[r2SCAN+rVV10] BiScGe2Te6 (space group R3): net spin moment = 0.0 Bohr magnetons per atom
[r²SCAN] NbTi6Gd9O28 (space group Pm, no. 6): formation energy from the elements = -3.6 eV atom⁻¹
[r2SCAN+U+rVV10] VCr3O6 (space group R-3, no. 148): site magnetic moment (max.) = 2.44 μ_B, μ_0M = 0.00 T, FM stabilisation energy against the most favourable competing order = -36 meV per magnetic atom
[r²SCAN] Bi2SnSb2 (space group P-3m1, no. 164), (01-15) face: WF = 4.2 eV
[r²SCAN] Bi3Ho8O8Te (space group P-3m1, no. 164): formation energy from the elements = -3.0 eV atom⁻¹
[r²SCAN] ZnInGaAsPS (space group Cm): formation energy from the elements = -0.6 eV atom⁻¹
[r2SCANh] WNb5Li5O18 (space group P1, no. 1): volume per atom = 12 Å^3/atom
[perturbation theory (r2SCAN)] Mg7Si2Bi2 (space group R-3m, no. 166), temperature: 900, bands: hse06, carriers: holes, doping: 19: AMSET input high-frequency relative permittivity = 13.9
[r²SCAN] Mo2Ga3Al7 (space group P321): ρ_calc = 5.38 g cm⁻³, cohesive energy (E_coh) = 3.96 eV atom⁻¹, density of states at the Fermi level = 0.166 per eV per atom
[r²SCAN] fcc copper: ρ_calc = 9.23 g cm⁻³, energy relative to competing phases = 0 meV/atom, cohesive energy (E_coh) = 3.89 eV atom⁻¹, density of states at the Fermi level = 0.28 per eV per atom; vs observed: density 8.96 g/cm³ (fc cubic, 293 K), cohesive energy 3.51 eV per atom (0 K)
[r²SCAN] IrW2B6 (space group Cmcm, no. 63), (110) face: WF = 4.9 eV
[HSE] Hf7CeO16 (space group P1, no. 1) (remark: without LO-TO splitting): highest phonon wavenumber at q = 0 (without LO–TO splitting) = 735 cm^-1
[r²SCAN] CuBe2BS4 (space group I-4): volume per atom = 14 Å^3/atom
[r2SCAN+rVV10] Sn2LiS4 (space group Fd-3m, no. 227): ρ_calc = 4.07 g cm⁻³, energy relative to competing phases = 41 meV/atom, cohesive energy (E_coh) = 3.69 eV atom⁻¹, density of states at the Fermi level = 0.37 per eV per atom
[r²SCAN] Mg2ZrIr (space group Fm-3m): photon-energy span of the hyperbolic band = 0.00 eV, CIELAB chroma = 27, L* = 86, a* = -1, b* value = 27, smallest principal value of ħω_p = 4.42 eV
[r²SCAN] Fe2Ba4Li2KH15 (space group P-3m1, no. 164): incompressibility = 38 GPa